DFT results

Within r2SCAN+rVV10 shifted to the HSE06 gap, RbCeZnTe3 (space group Cmcm, No. 63) is found to have a computed onset above band gap of 0.69 eV, an onset of direct absorption at 10 per μm of 3.47 eV, a direct absorption at 589 nm of 0.00 per μm and an efficiency of an ideal solar cell 0.5 μm thick by direct absorption of 5.1 %.

Within r2SCAN+rVV10 shifted to the HSE06 gap, Na2SnTeS4 (space group I-4, No. 82) is found to have a computed onset above band gap of 0.06 eV, an onset of direct absorption at 10 per μm of 2.77 eV, a direct absorption at 589 nm of 0.00 per μm and an efficiency of an ideal solar cell 0.5 μm thick by direct absorption of 9.2 %.

BaCu2Se2 (space group Pnma, No. 62) was studied in r2SCAN shifted to the HSE06 gap, where its computed onset above band gap equals 0.07 eV, its onset of direct absorption at 10 per μm equals 2.62 eV, its direct absorption at 589 nm equals 5.1 per μm and its efficiency of an ideal solar cell 0.5 μm thick by direct absorption equals 26.1 %.

PmPuBr5 (space group P21/m, No. 11) was studied in r2SCAN+rVV10 shifted to the HSE06 gap (remark: 4f levels left out), where its computed onset above band gap equals 0.03 eV, its onset of direct absorption at 10 per μm equals 0.64 eV, its direct absorption at 589 nm equals 4.8 per μm and its efficiency of an ideal solar cell 0.5 μm thick by direct absorption equals 17.1 %.